DFT results

[r²SCAN+U] CoF3 [P3121]: electron DOS effective mass = 35 m₀, effective density of states at the conduction band edge at 300 K = 5.1e+21 cm⁻³, ΔE to next CB (same spin) = 0.00 eV, hole eff. mass = 20 m₀, density-of-states mass m_d* for holes = 27 m₀, effective density of states in the valence band at 300 K = 3.5e+21 cm⁻³